First-principles data

Formula & Symmetry & System & Method & Remark & Result & measured \\
\hline
tetragonal Mn-Fe compound MnFe$_{4}$ & I4/mmm, No. 139 & (001) plane strained biaxially by +2% & LDA (VWN) & - & density of states within about 0.2 eV of the Fermi level 2.039 states/eV per atom; largest spin moment on one atom 0.000 μB & - \\
rhombohedral Ge$_{2}$C$_{3}$ & R3m, No. 160 & (0001) plane strained biaxially by -2.25% & GFN1-xTB (tight binding) & - & density of states within about 0.2 eV of the Fermi level 0.131 states/eV per atom & - \\
trigonal strontium zinc antimonide (SrZn$_{2}$Sb$_{2}$) & P$\bar{3}$m1, No. 164 & - & PBEsol+D3(BJ) & - & density of states within about 0.2 eV of the Fermi level 0.038 states/eV per atom & - \\
hexagonal hafnium molybdenum nitride (HfMoN$_{2}$) & P$\bar{6}$m2, No. 187 & - & DFT-PBEsol & - & density of states within about 0.2 eV of the Fermi level 0.277 states/eV per atom; mean Fermi velocity 2.505 10⁵ m/s & - \\
CdI2-type PtSe$_{2}$ & - & - & r2SCAN+D3(BJ) & doubtful: it relaxed to a cell whose proportions differ from the given one's by over 8% & density of states within about 0.2 eV of the Fermi level 0.108 states/eV per atom & - \\
zeta′-Au$_{5}$Sn & - & (0001) plane strained biaxially by -1.5% & DFT-PBE & - & density of states within about 0.2 eV of the Fermi level 0.260 states/eV per atom; energy relative to the unstrained cell 4.434 meV/atom; mean in-plane stress, positive in tension -2.638 GPa & - \\
tetragonal Co-Ag-Al compound CoAgAl$_{2}$ & P4/mmm, No. 123 & - & DFT-r2SCAN & - & density of states within about 0.2 eV of the Fermi level 0.229 states/eV per atom; spin polarisation near the Fermi level 22.76 %; largest spin moment on one atom 0.709 μB & - \\
monoclinic HfTiSiGe & Pm, No. 6 & (001) plane strained biaxially by -2% & DFT-r2SCAN & - & density of states within about 0.2 eV of the Fermi level 0.337 states/eV per atom; energy relative to the unstrained cell 10.94 meV/atom; mean in-plane stress, positive in tension -5.385 GPa & - \\
tetragonal Mn-Co-Pd-Ni compound MnCoPd$_{3}$Ni$_{3}$ & P$\bar{4}$m2, No. 115 & +3% biaxial strain in (100), no Poisson relaxation & PW91 & - & density of states within about 0.2 eV of the Fermi level 1.057 states/eV per atom; spin polarisation near the Fermi level -64.53 %; largest spin moment on one atom 3.612 μB & - \\
3C-Ag & - & - & DFT-PBE & - & density of states within about 0.2 eV of the Fermi level 0.275 states/eV per atom; mean Fermi velocity 13.94 10⁵ m/s; shear modulus (Hill average) 29.08 GPa; Young's modulus (Hill average) 79.05 GPa; elastic constant C11 114.3 GPa; elastic constant C12 82.96 GPa & shear modulus 28 GPa (single crystal), Young's modulus 82.7 GPa (isotropic), C11 120 GPa (fcc, single crystal, 298 K), C12 93.7 GPa (single crystal, 300 K, adiabatic) \\
WVSSe3 & P3m1 & - & LDA (VWN) & - & density of states within about 0.2 eV of the Fermi level 0.410 states/eV per atom; spin polarisation near the Fermi level -10.22 %; largest spin moment on one atom 0.538 μB & - \\
rhombohedral GaBNSb & R3m, No. 160 & keeping the AlBNSb lattice & vdW-DF-C09 & - & density of states within about 0.2 eV of the Fermi level 0.120 states/eV per atom & - \\